DFT results

| compound | symmetry | case | method | remark | result |
|---|---|---|---|---|---|
| one added water molecule (whole or as two hydroxyls) in amorphous In-Zn oxide (In:Zn = 1:5) | - | at a site beside a void where it rests at charge 0 as two hydroxyls, with O bonded to Zn at 2.03 Å, Zn at 2.07 Å, In at 2.19 Å, and O bonded to Zn at 1.96 Å, Zn at 1.96 Å, Fermi level at the conduction band minimum, against water vapour | HSE06 hybrid DFT | a learned potential made the glass; not checked against measurements, and a related check on crystals missed; without dispersion; one site in one model | formation energy (charge 0) -1.06 eV |
| titanium mononitride | #225 | step along [010] on the (100) surface, unreconstructed monolayer-high step modeled by a (601) vicinal slab with 12.6 Å terraces, site-averaged over Ti having 5 neighbors within a radius of 2.53 Å | DFT (PBEsol) | - | outward displacement from the bulk site (normal to the vicinal surface) -0.14 Å; mean change in its bond lengths from the bulk -1.6 %; centre of its occupied d states (relative to the Fermi level) -3.56 eV |
| Y adatom on a free-standing 1H-MoSe2 monolayer containing a single top-layer Se vacancy | - | - | HSE06+rVV10 on r²SCAN+rVV10 geometries | the same calculation in r2SCAN+rVV10 missed its lab check | binding energy (at its deepest site, against the free atom, positive if bound) 6.17 eV; energy relative to the free atom (at the transition state for passing through) -1.54 eV; energy relative to an adatom on the pristine sheet (at its deepest site) -4.10 eV; energy relative to an adatom on the pristine sheet (at the transition state for passing through) 0.54 eV |
| gas-phase electron-impact dissociative ionization e + MoCl(OH) → MoCl⁺ + OH + 2e | - | - | B2GP-PLYP-D3(BJ)//ωB97X-D3(BJ) | not checked against measurements | thermochemical threshold energy at 0 K 12.12 eV |